First-principles data

DFT-LDA predicts that NbSiC2 in P63mc has a bulk modulus of 208 GPa.
PET-OMAD-S+D3(BJ) (machine-learned potential) gives Ag2AlGaTe4 (silver aluminum gallium telluride) in I-4, #82 a bulk modulus of 53 GPa.